DFT results

According to r2SCAN+rVV10, InSbO₃ (space group Pnma) has a calculated band gap of 2.44 eV.
According to r2SCAN-L, Ti5V2N8 (space group C2/m) has a calculated band gap of 0.00 eV.
According to HSE06, Li₃CoH₆ (space group C2/m) has a calculated band gap of 4.51 eV.
According to r2SCAN, Cr₃MnSi₄ (space group R3) has a calculated band gap of 0.00 eV.
At the HSE06 level, Sc3Zr3Si2P4S24Cl (space group P1) shows a calculated band gap of 2.51 eV.
At the HSE06 level, MnInAlSe4 (space group I-4) shows a calculated band gap of 2.58 eV.
According to HSE06, silica (SiO₂) (space group I4̄2d) has a calculated band gap of 7.42 eV. In experiments on SiO2 (amorphous, fused silica), the band gap is 9.0 eV (298 K).
According to HSE06, BaRuF5 (space group P21/c) has a calculated band gap of 2.65 eV.
According to HSE06, TiTcO₄ (space group C2/m) has a calculated band gap of 1.81 eV.
According to r2SCAN+U, MnIrO₄ (space group Cmmm) has a calculated band gap of 0.00 eV.
According to r2SCAN, Ag2OF (space group Cmme) has a calculated band gap of 0.00 eV.
At the HSE06 level, Na10CaIn8TiS20 (space group P2/m) shows a calculated band gap of 1.65 eV.